Calculated properties

## CoNiBeSi (space group F-43m)
r²SCAN results
shear modulus: 125 GPa
Young's modulus: 315 GPa